{"compound": "Ta6CoAs2", "space_group": "P-62m", "method": "DFT (r2SCAN)", "R(450 nm) [%]": 50, "R(550 nm) [%]": 54, "R(633 nm) [%]": 54, "R(650 nm) [%]": 55}
{"compound": "Ba2CuAu6Ge", "space_group": "R-3m", "method": "DFT (r2SCAN)", "R(450 nm) [%]": 50, "R(550 nm) [%]": 47, "R(633 nm) [%]": 51, "R(650 nm) [%]": 53}
{"compound": "NbWSi4", "space_group": "C2/m", "method": "DFT (r2SCAN)", "R(450 nm) [%]": 49, "R(550 nm) [%]": 51, "R(633 nm) [%]": 43, "R(650 nm) [%]": 43}
{"compound": "AgAu2Te4", "space_group": "I41/a", "method": "r2SCAN+rVV10", "R(450 nm) [%]": 44, "R(550 nm) [%]": 53, "R(633 nm) [%]": 53, "R(650 nm) [%]": 53}
{"compound": "HfNbGaC", "space_group": "P-3m1", "method": "DFT (r2SCAN)", "R(450 nm) [%]": 51, "R(550 nm) [%]": 49, "R(633 nm) [%]": 50, "R(650 nm) [%]": 50}
{"compound": "YSn3", "space_group": "Cmcm", "method": "DFT (r2SCAN)", "R(450 nm) [%]": 58, "R(550 nm) [%]": 64, "R(633 nm) [%]": 67, "R(650 nm) [%]": 68}
{"compound": "Mg3Ir2CuIn3", "space_group": "P-62m", "method": "DFT (r2SCAN)", "R(450 nm) [%]": 53, "R(550 nm) [%]": 62, "R(633 nm) [%]": 70, "R(650 nm) [%]": 71}
{"compound": "Ca3Ru", "space_group": "Cmcm", "method": "r2SCAN+rVV10", "R(450 nm) [%]": 53, "R(550 nm) [%]": 57, "R(633 nm) [%]": 60, "R(650 nm) [%]": 61}